single Cu atom adsorbed on a pseudomorphic Re bilayer on Ru(0001) / transition-state theory on RPBE with r2SCAN+rVV10's prefactor (remark: not checked against measurements; the added element's arrangement is assumed) / rate constant k_hop(25 °C) per path, easiest direction 1.3e+10 s⁻¹ / rate constant k_hop(100 °C) per path, easiest direction 3.6e+10 s⁻¹